First-principles data

1. CuRhS2 (space group P-3m1): PBEsol highest zone-centre vibration of the computed cell 336.5 cm⁻¹
2. As2SeSCl2 (space group Pm): HSE06+D3(BJ) highest zone-centre vibration of the computed cell 355.4 cm⁻¹
3. CdHg2ZnTeS3 (space group Cm): r²SCAN highest zone-centre vibration of the computed cell 285.0 cm⁻¹, energy of mixing from CdHg2ZnTe4 and CdHg2ZnS4 in the Cm structure 59.91 meV/atom
4. SiGe3C6 (space group Cm): PBEsol highest zone-centre vibration of the computed cell 923.0 cm⁻¹
5. ordered Al$_{0.5}$Ga$_{0.5}$N (space group #65): r²SCAN highest zone-centre vibration of the computed cell 789.1 cm⁻¹, energy of mixing from GaN and AlN in the P42/mnm structure 6.401 meV/atom
6. Na$_{3}$H$_{2}$F (space group #139): r2SCAN+D4 highest zone-centre vibration of the computed cell 928.3 cm⁻¹
7. HgPb3Se4 (space group P-43m): r²SCAN highest zone-centre vibration of the computed cell 151.4 cm⁻¹
8. Pd$_{4}$Ge (space group #10): MACE-MPA-0 (machine-learned potential) highest zone-centre vibration of the computed cell 240.8 cm⁻¹
9. Cu$_{4}$Mg$_{4}$As$_{3}$P (space group #107): r²SCAN highest zone-centre vibration of the computed cell 293.6 cm⁻¹, energy of mixing from MgCuAs and MgCuP in the P4/nmm structure 2.805 meV/atom
10. ZrNa$_{2}$Cl$_{6}$ (space group #87): PET-MAD-S 1.6 (machine-learned potential) highest zone-centre vibration of the computed cell 332.3 cm⁻¹
11. SnSi$_{3}$S$_{4}$Te$_{4}$ (space group #1): rVV10 highest zone-centre vibration of the computed cell 520.8 cm⁻¹, energy of mixing from SiSTe and SnSTe in the P21/c structure 2.598 meV/atom
12. Ca$_{4}$RbCs$_{3}$As$_{2}$Sb$_{2}$ (space group #107): r²SCAN highest zone-centre vibration of the computed cell 236.7 cm⁻¹, energy of mixing from Cs2Ca2AsSb and Rb2Ca2AsSb in the P4mm structure 2.138 meV/atom
13. TiZrClF$_{5}$ (space group #107): SevenNet-l3i5 (machine-learned potential) (remark: not the ground state) highest zone-centre vibration of the computed cell 455.7 cm⁻¹
14. ordered Hf$_{0.5}$Ti$_{0.5}$S$_{2}$ (space group #10): PET-OMAD-S+D3(BJ) (machine-learned potential) highest zone-centre vibration of the computed cell 363.7 cm⁻¹
15. BaHOBr (space group #156): r²SCAN highest zone-centre vibration of the computed cell 3735 cm⁻¹
16. VNi (space group P4/nmm): PET-OMat-S (machine-learned potential) highest zone-centre vibration of the computed cell 315.2 cm⁻¹